RPBE on r²SCAN geometries run on phosphorus in place of an zirconium atom in amorphous Zr41Si11N48, site average (remark: not checked against measurements; a learned potential made the glass; some hops differ from the host atom's; some hops don't start from their lowest state; sites were chosen for an easy hop of the host's atom) finished: dopant–vacancy pair binding energy, adjacent Zr vacancy, positive if attractive = 0.12 eV, difference in vacancy-mediated diffusion activation energy from Zr self-diffusion, taken as barrier difference less vacancy binding energy = -1.03 eV
r2SCAN meta-GGA run on gold in place of an zirconium atom in amorphous Ru50Zr50, site average (remark: not checked against measurements; a learned potential made the glass; only 1 site gave a value; sites were chosen for an easy hop of the host's atom) finished: dopant–vacancy pair binding energy, adjacent Zr vacancy, positive if attractive = 0.15 eV
PBEsol on r²SCAN geometries run on iridium in place of an zirconium atom in amorphous Zr41Si11N48, site average (remark: not checked against measurements; a learned potential made the glass; some hops don't start from their lowest state; only 1 site gave a value; sites were chosen for an easy hop of the host's atom) finished: dopant–vacancy pair binding energy, adjacent Zr vacancy, positive if attractive = -1.17 eV, difference in vacancy-mediated diffusion activation energy from Zr self-diffusion, taken as barrier difference less vacancy binding energy = -1.38 eV
PBEsol on r²SCAN geometries run on beryllium in place of an zirconium atom in amorphous Ru50Zr50, site average (remark: not checked against measurements; a learned potential made the glass; only 1 site gave a value; sites were chosen for an easy hop of the host's atom) finished: dopant–vacancy pair binding energy, adjacent Zr vacancy, positive if attractive = -0.11 eV, activation barrier for a jump into an adjacent vacant Zr site = 0.23 eV
RPBE on r²SCAN geometries run on silicon in place of an zirconium atom in amorphous Ru50Zr50, site average (remark: not checked against measurements; a learned potential made the glass; only 1 site gave a value; sites were chosen for an easy hop of the host's atom) finished: dopant–vacancy pair binding energy, adjacent Zr vacancy, positive if attractive = 0.01 eV, activation barrier for a jump into an adjacent vacant Zr site = 0.21 eV